{"formula": "AlAu₆Ga₂", "sg": "P6̄2m, hexagonal", "xc": "r2SCAN", "R(450 nm) [%]": 78, "R(550 nm) [%]": 80, "R(633 nm) [%]": 79, "R(650 nm) [%]": 78}